Calculated properties

With r²SCAN+rVV10, we obtain for the initially bare bixbyite In2O3(111) surface after replacement of 6.8 O/nm² with Br (2 Br per O replaced) (1.78 nm² cell) (remark: a rebuilt layer, which a real surface needn't reach) a valence band maximum of the slab's upper half relative to vacuum of -7.31 eV and a conduction band edge of the slab's upper half on the absolute (vacuum) scale of -5.03 eV.

With r²SCAN+rVV10, we obtain for a Cl atom (bonded to Si of the surface; one of 2 alike) of reacted TaCl5 (split into Cl3Ta (on Ni and Si) and 2 × Cl (on Si)) on bare Pnma-NiSi(010) (shortest cell edge along b) (coverage 0.89 per nm²) (remark: the thin slab distorts; the surface is metastable, as it has a lower form; other products may be lower) a r(Cl_ads–Si_surf) of 2.09 Å and a height relative to the topmost heavy atom of the surface before adsorption of 2.0 Å.

Calculations on the reaction Al(CH3)Cl2* → AlCl2* + CH3* on Al/Sc-terminated Al3Sc(111) with r²SCAN+rVV10//rev-vdW-DF2 (remark: the same calculation in rev-vdW-DF2 missed its lab check) yield a reaction barrier measured from the adsorbed reactant of 0.73 eV and a transition-state energy relative to the gas-phase reactant of -1.02 eV.

With r²SCAN+rVV10, we obtain for a slab model of the antipolar orthorhombic Pbca Hf0.5Zr0.5O2 (100) surface (free-standing, 6 cation layers) (indexed on a 10.0 × 5.2 × 5.1 Å cell, Hf and Zr in alternate planes, at +1.5% biaxial strain, bare) (remark: not checked against measurements) an effective coordination number (ECoN) of cation layer 1, counted from the surface (average of the two surfaces) of 5.3, an effective coordination number (ECoN) of cation layer 2, counted from the surface (average of the two surfaces) of 6.8 and an effective coordination number (ECoN) of cation layer 3, counted from the surface (average of the two surfaces) of 6.9.

With HSE06, we obtain for Sb on Si's site next to interstitial C in diamond cubic Si (space group Fd-3m) (charge 0, spin 1/2, about Cs symmetry, nucleus: Si with 3 Si at 2.35 to 2.37 Å and 1 Sb at 2.66 Å, 5.86 Å from the atom with the most spin) (remark: the isotropic part lacks core polarization) a weakest principal silicon-29 hyperfine coupling of -82.7 MHz, a ²⁹Si principal hyperfine coupling constant (intermediate in magnitude) of -83.2 MHz and a ²⁹Si principal hyperfine coupling constant of largest magnitude of -115 MHz.

Calculations on antisite N on the Si sublattice (NSi) in beta-trisilicon tetranitride (space group P63/m) (net spin 1 μB at charge -4 and 0 μB at charge -5) with HISS (remark: one charge is never the lowest (negative U); the same atoms are lower as another defect; an unsure charge correction; such values missed their lab check) yield a reorganisation energy λ for q = -4, starting at the q = -5 equilibrium geometry of 1.68 eV, a dimensionless Huang–Rhys coupling constant S for the defect relaxing in charge state -4 from its charge -5 geometry of 37, an effective harmonic phonon energy of the q = -4 potential energy curve in the -4/-5 configuration coordinate diagram of 41 meV, a reorganisation energy λ for q = -5, starting at the q = -4 equilibrium geometry of 1.43 eV, a dimensionless Huang–Rhys coupling constant S for the defect relaxing in charge state -5 from its charge -4 geometry of 29 and an effective harmonic phonon energy of the q = -5 potential energy curve in the -4/-5 configuration coordinate diagram of 45 meV.

Calculations on FE Hf0.5Zr0.5O2(111) (Pca2_1) between Si-terminated CoSi2(111) plates with no voltage across them (6 cation planes thick, ordered alloy, fluorite-type CoSi2 strained to fit the film, abrupt single-domain model, polarization counted from cubic fluorite) with r²SCAN+rVV10 (remark: the same calculation in HSE06 missed its lab check) yield a Schottky barrier for electrons Φ_Bn (P away from the contact) of 1.48 eV, an n-type SBH (polarization into the interface) of 1.49 eV, a Φ_p (P pointing away from the interface) of 3.14 eV and a hole Schottky barrier height with polarization pointing toward the interface of 3.13 eV.

Calculations on a surface O atom (bonded to 2 Hf, and to Zr of the adsorbate; 0.6 Å below the adsorbate-free surface's top heavy atom) beside the adsorbed product of the step O-H* + ZrCl4 → O-ZrCl3* + HCl on hydroxylated monoclinic HfO2(-111), with 2.3 terminal OH and 2.3 bridging OH per nm² (coverage 0.76 per nm²) with PBEsol ΔSCF on r²SCAN+rVV10 geometries (remark: its lab check passed, but had no case like this; the product may have lower forms) yield a BE(O 1s) relative to E_vac of the surface prior to adsorption (single-line experimental calibration) of 535.21 eV and an O 1s binding energy shift relative to the substrate peak of -0.14 eV.

With r2SCAN, we obtain for Mo (space group Im-3m) (in tension along [110], other stresses relaxed) an interatomic distance for the most elongated Mo–Mo neighbor pair under 12.5% tensile strain of 2.947 Å, an interatomic distance for the most elongated Mo–Mo neighbor pair under 15% tensile strain of 2.991 Å, an interatomic distance for the most elongated Mo–Mo neighbor pair under 17.5% tensile strain of 3.036 Å and an interatomic distance for the most elongated Mo–Mo neighbor pair under 20% tensile strain of 3.082 Å.

With binary-encounter-Bethe (BEB) theory on Hartree-Fock orbitals with an ωB97M-V threshold, we obtain for gaseous 1,3-C4H6 (name: 1,3-butadiene) a maximum total EI cross section of 9.45 Å².

With r²SCAN+rVV10, we obtain for polar o-HfO2 with 6.25% of the cations replaced by Sc and 1.56% of the O sites left vacant as compensation ((111) film at +1% biaxial strain, one quasi-random Hf30Sc2O63 cell) a mean net Bader charge of Sc of 2.12 e, a mean net Bader charge of Hf of 2.73 e and a mean net Bader charge of O of -1.37 e.

With r2SCAN, we obtain for a Ga atom (bonded to 4 O; 3.24 Å from the defect) at an O vacancy holding one H (charge -1; as H on metal; the missing O was bonded to 2 In, 1 Ga and 1 Zn; nearest metals In at 1.6 Å, In at 2.0 Å, Zn at 2.2 Å, Ga at 3.3 Å and Ga at 3.4 Å) in amorphous InGaZnO4 (remark: not checked against measurements; a learned potential made the glass; metals trap two of the electrons, and in HSE06 such forms are almost never as stable as charge +1; without the cell's charged background, about 0.2 eV higher per unit of positive charge; with the core hole its sign may differ) an initial-state contribution to the Ga 1s binding energy shift from the average over Ga atoms in the defect-free film of -0.10 eV and an initial-state contribution to the Ga 1s binding energy shift, referenced to the same atom with no defect present of 0.16 eV.